Simulation summary

cubic LaYRhPd (space group F$\bar{4}$3m)
functional: r2SCAN
enthalpy of formation: -0.8 eV per atom

monoclinic RbPrBeF$_{6}$ (space group P2$_{1}$/m)
functional: r2SCAN
enthalpy of formation: -3.8 eV per atom

orthorhombic La$_{2}$FeNiSi$_{4}$ (space group Amm2)
functional: r2SCAN
enthalpy of formation: -0.7 eV per atom

tetragonal CaSc$_{2}$GaO (space group P4/mmm)
functional: r2SCAN
enthalpy of formation: -1.5 eV per atom

hexagonal Zn$_{2}$Ti$_{3}$O$_{8}$ (space group P6$_{3}$mc)
functional: r2SCAN
enthalpy of formation: -2.8 eV per atom

LaAuSb (space group Cm)
functional: r2SCAN+rVV10
enthalpy of formation: -1.0 eV per atom

monoclinic K$_{3}$U$_{2}$TiS$_{6}$ (space group C2/m)
functional: r2SCAN
enthalpy of formation: -1.7 eV per atom

monoclinic KFeScS$_{3}$ (space group P2$_{1}$/m)
functional: r2SCAN
enthalpy of formation: -1.5 eV per atom